{"compound": "orthorhombic Pd4Au3Ag2In3", "space_group": "Imm2", "method": "PBE", "lowest optical phonon at the zone centre (negative if imaginary) [cm⁻¹]": 54.37}
{"compound": "Li2AlBS4", "space_group": "I-4", "method": "PBEsol", "mean electron effective mass [electron masses]": 0.44}
{"compound": "orthorhombic W2MoSi6", "space_group": "C222", "system": "Re substituting for Mo (Re_Mo), 1 of 4 replaced", "method": "optB88-vdW", "remark": "doubtful: it includes the strain energy of another functional's geometry", "substitution energy [eV]": 1.3}
{"compound": "monoclinic Co2SbAsS2(001) surface", "space_group": "P2_1", "system": "thickness t = 5.7 Å", "method": "PW91", "ionization potential [eV]": 4.6}
{"compound": "ZrSeTe", "space_group": "P3m1", "system": "sheet, 3 layers", "method": "PBE+D3(BJ)", "density of states within about 0.2 eV of the Fermi level [states/eV per atom]": 0.255}
{"compound": "TiSi", "system": "(010)-cut slab, ≈8 Å thick, Ti → Ta substitution at the outermost Ti sites", "method": "PBE", "work function [eV]": 3.9}
{"compound": "monoclinic LiSbSe2", "space_group": "P2_1/m", "method": "HSE06@PBE", "remark": "doubtful: the step to a band edge, which was taken from another method's bands, may not hold here", "calculated band gap [eV]": 0.4}
{"compound": "tetragonal Sn2TiO4", "space_group": "P4_2/mbc", "system": "Ga substituting for Ti (Ga_Ti), 1 of 4 replaced", "method": "PBEsol", "lattice constant a [Å]": 8.375, "lattice constant c [Å]": 5.954, "mean distance from the doped site to its 6 nearest neighbours [Å]": 2.008, "change in volume per atom [%]": -1.689}
{"compound": "rock-salt YBi(001) surface", "system": "thickness t = 15.6 Å", "method": "r2SCAN", "work function [eV]": 4.0}
{"compound": "monoclinic ScAlN2(010) surface", "space_group": "C2/m", "system": "thickness t = 4.5 Å", "method": "PW91", "ionization potential [eV]": 3.8}
{"compound": "monoclinic PdNi3Si4(010) surface", "space_group": "P2_1/m", "system": "thickness t = 5.1 Å", "method": "r2SCAN", "remark": "doubtful: it includes the strain energy of another functional's geometry", "surface energy [J/m²]": 1.7}
{"compound": "trigonal Mo2STe3", "space_group": "P3m1", "system": "neutral vacancy on the S sublattice (V_S), 24-atom supercell, referenced to the pure elements", "method": "PET-OMat-S (machine-learned potential)", "remark": "doubtful: it includes the strain energy of another functional's geometry", "formation energy [eV]": 3.2}